{"compound": "Sc2Pt3Si2", "space_group": "Pbam", "system": "(010) surface, 8.7 Å film", "method": "vdW-DF-cx", "vacuum work function [eV]": 3.54}
{"compound": "half-Heusler NiSbZn", "system": "(110) surface, 8.3 Å film", "method": "PBEsol", "vacuum work function [eV]": 4.65}
{"compound": "GeSi3O8", "space_group": "C2", "system": "Sb substituting for Si (site 1 of 2), 1 in 12", "method": "optB88-vdW", "remark": "doubtful: it includes the strain energy of another functional's geometry", "substitutional energy [eV]": 6.94}
{"compound": "rutile hafnia", "space_group": "P4_2/mnm, tetragonal", "system": "(001) surface, 6.4 Å film", "method": "HSE06@PBE", "computed lowest direct band-gap energy E_dir [eV]": 5.834, "measured": "bulk HfO2 (phase not stated): smallest direct gap = 5.9 eV"}
{"compound": "HfSeTe", "space_group": "P2/m, monoclinic", "system": "2D sheet, 1 layer", "method": "PBE+D3(BJ)", "energy of cleavage [J m⁻²]": 0.46}
{"compound": "zinc-blende gallium(III) arsenide", "space_group": "F-43m, cubic", "system": "(110) surface, 6.0 Å film", "method": "r2SCAN", "specific surface energy [J m⁻²]": 0.76, "measured": "surface energy = 0.73 J/m² (single crystal, (110) face, indentation bend fracture)"}
{"compound": "C6Si5Sn", "space_group": "P31m, trigonal", "method": "GLLB-SC", "me* [m_0]": 0.41}
{"compound": "sodium manganese dioxide", "space_group": "P2/c, monoclinic", "system": "neutral missing manganese atom (v_Mn), 32-atom cell", "method": "vdW-DF2", "total spin magnetic moment of the cell [μ_B]": 1, "highest spin magnetic moment among all atomic sites [μ_B]": 3.432}
{"compound": "CN3Zr4", "space_group": "Pm-3m, cubic", "system": "lead replacing zirconium (Pb_Zr) (next to 2 C and 4 N), 6.25% Pb", "method": "PBEsol", "density of states N(E) averaged over approximately EF ± 0.4 eV [states/eV per atom]": 0.308}
{"compound": "Ge3O8Ti", "space_group": "C2/m, monoclinic", "system": "bismuth replacing germanium (Bi_Ge) (site 1 of 2), 11.1% Bi", "method": "r2SCAN", "unit-cell parameter a [Å]": 9.024, "unit cell dimension b [Å]": 5.932, "lattice parameter c [Å]": 4.515, "mean distance between the dopant and its 6 nearest neighbours [Å]": 2.152, "atomic volume change ΔΩ/Ω0 [%]": 4.535}
{"compound": "β-Sn3N4", "space_group": "P63/m", "system": "C substituting for N (site 1 of 2), 6.25% C", "method": "PBE", "total spin magnetic moment of the cell [μ_B]": 0.989, "highest spin magnetic moment among all atomic sites [μ_B]": 0.789}
{"compound": "Ag3Pd", "system": "film with its surfaces parallel to the (100) planes, about 10 Å thick", "method": "PBE", "unit-cell parameter a [Å]": 4.121, "unit cell dimension b [Å]": 8.057, "mean nearest-neighbor separation [Å]": 2.841, "thickness d from the bottommost to the topmost atom [Å]": 8.253}
{"compound": "MoO4W", "space_group": "Pc, monoclinic", "method": "r2SCAN", "formation energy [eV per atom]": -2.12}
{"compound": "CGeSi14", "space_group": "P3m1, trigonal", "system": "arsenic replacing germanium (As_Ge), 1 in 4", "method": "PBEsol", "unit-cell parameter a [Å]": 3.753, "lattice parameter c [Å]": 24.87, "mean distance between the dopant and its 4 nearest neighbours [Å]": 2.402, "atomic volume change ΔΩ/Ω0 [%]": 0.035}
{"compound": "GaAl3As4", "space_group": "Pm", "method": "PET-MAD-S 1.6 (machine-learned potential)", "θD from elastic constants [K]": 363.3}
{"compound": "Li5NaS6", "space_group": "Amm2, orthorhombic", "method": "PBE+D3(BJ)", "remark": "doubtful: it includes the strain energy of another functional's geometry", "ΔH_mix relative to NaS (P-62m) and LiS (P-62m) [meV/atom]": 23.24}